Within HISS, N on O's site in amorphous InGaZnO4 of low density (5.53 g/cm³) (at an O site originally bonded to Zn at 1.96 Å, In at 2.05 Å, In at 2.07 Å, Fermi level at the conduction band minimum, against ½N2 and ½O2) (remark: a learned potential made the glass; not checked against measurements, and a related check on crystals missed; one site in one model) is found to have a defect formation energy, q = -1 of 3.64 eV.